| Compound | Space group | System | Functional | Calculated bandgap [eV] |
|---|---|---|---|---|
| Na2HgF4 | C2/m | (001) surface, 5.1 Å film | r2SCAN meta-GGA | 3.2 |
| Ag4TiSiTe6 | Cm | - | PBE0 | 1.5 |
| BaLa2Co | P-3m1 | - | r2SCAN meta-GGA | 0.0 |
| Mn2Al3Si2 | Cm, monoclinic | - | HSE06 hybrid DFT | 0.0 |
| AuCuIn4 | P4/mmm | (101) surface, 14.8 Å film | HSE06 hybrid DFT | 0.0 |
| MnNi3Te2Se2 | Cmm2 | - | HSE06 hybrid DFT | 0.0 |
| Mn3Pt2Ni5 | Pmmm, orthorhombic | - | HSE06 hybrid DFT | 0.0 |
| Sn4As3Se | Cmmm, orthorhombic | - | r2SCAN meta-GGA | 0.0 |
| ordered FrBr0.4I0.6(110) surface | C2/m, monoclinic | 5.1 Å slab | DFT (PBEsol) | 3.3 |
| Hf2PtAu | - | thin (001)-oriented layer, thickness: approx. 13 Å, indexing: ordered cell, substitution: Sc for outermost Hf | HSE06 hybrid DFT | 0.0 |
| MnPt3 | P63/mmc, hexagonal | - | r2SCAN meta-GGA | 0.0 |
| Na2ZnPH | P21/m, monoclinic | - | HSE12 | 2.5 |
| TaRh2Ga | P4/mmm, tetragonal | - | r²SCAN+D3(BJ)-ATM+SOC | 0.0 |
| CoPtSe4 | P2/m, monoclinic | ultrathin sheet, 3-layer-thick film | HSE06 hybrid DFT | 0.0 |
| Y2PdAuAl4 | Amm2, orthorhombic | - | HSE06 hybrid DFT | 0.0 |
| PtPd4Ag2Au2 | Immm | - | DFT (PBEsol) | 0.0 |